First-principles data

single In adatom at a densely packed step edge of Rh(100) by RPBE → adsorption energy difference between the foot of the step and the terrace (step minus terrace, negative if the step is favored) -0.320 eV
single Mo adatom at a densely packed step edge of Pt(100) by PBEsol (remark: the adatom is metastable, as it's lower once it enters or rearranges the surface; functionals disagree on its spin) → adsorption energy difference between the foot of the step and the terrace (step minus terrace, negative if the step is favored) -0.388 eV
single Al adatom at a densely packed step edge of Nb(110) by RPBE (remark: the slab's magnetism may be an artefact) → adsorption energy difference between the foot of the step and the terrace (step minus terrace, negative if the step is favored) -0.974 eV
single Zr adatom at a densely packed step edge of Ta(110) by RPBE → adsorption energy difference between the foot of the step and the terrace (step minus terrace, negative if the step is favored) -1.113 eV